CuAl3PN5 in C222_1, #20, (111) slab; r2SCAN (remark: may be polar); specific surface energy 2.5 J/m²
Mg2CdS3 in C2/m, #12, (10-1) slab; r2SCAN; specific surface energy 0.5 J/m²
SmMoN3 in R3c, #161, (01-15) slab; r2SCAN (remark: may be polar); specific surface energy 1.6 J/m²
Ta2Ru2SnTe in I-42d, #122, (103) slab; r2SCAN; specific surface energy 2.1 J/m²
ZrSi2-type titanium digermanide, (010) slab; PBEsol; specific surface energy 1.4 J/m²
Ag2AuIn3O6 in C2/m, #12, (31-1) slab; r2SCAN+rVV10; specific surface energy 1.0 J/m²
Hf3ZrO8 in I-42m, #121, (001) slab; r2SCAN; specific surface energy 1.4 J/m²
Ta2O5 in Pmmn, (100) surface; r2SCAN; specific surface energy 0.9 J/m²
Pd2(SeO3)(TeO3) in Pm, #6, (001) slab; r2SCAN+rVV10 (remark: may be polar); specific surface energy 0.3 J/m²
Tl6Cd2Br3Cl7 in Pm, #6, (011) slab; r2SCAN+rVV10; specific surface energy 0.3 J/m²
zinc titanium nitride in P-4m2, #115, (112) slab; r2SCAN; specific surface energy 1.8 J/m²
RbBa6SrBi3Te3 in R3, #146, (10-10) slab; r2SCAN+rVV10 (remark: may be polar); specific surface energy 0.6 J/m²
Ga2Ge2O7 in P-1, #2, (011) slab; r2SCAN; specific surface energy 1.2 J/m²
Sr2InTaO6 in P21/c, (010) surface; r2SCAN; specific surface energy 1.4 J/m²
BaCu2Si in P6_3/mmc, #194, (11-24) slab; r2SCAN; specific surface energy 0.9 J/m²
HfNb3Re2B4 in Amm2, #38, (102) slab; r2SCAN; specific surface energy 3.5 J/m²